When Li₅PtO₄ [P1̄, #2] is calculated with r2SCAN shifted to the HSE06 gap, the refractive index at long wavelengths is 2.32, the electronic permittivity is 5.40, the birefringence at long wavelengths is 0.718, the birefringence at 589 nm is 0.545, the onset of direct absorption at 1 per μm is 1.55 eV and the computed onset above band gap is 0.04 eV.
We ran r2SCAN+rVV10 shifted to the HSE06 gap on Rb₂CeAcSe₄ [P2/m, #10] and found that its refractive index at long wavelengths is 2.03, its electronic permittivity is 4.10, its refractive index at 589 nm is 2.08, its birefringence at long wavelengths is 0.085, its birefringence at 589 nm is 0.099 and its Abbe number is 24.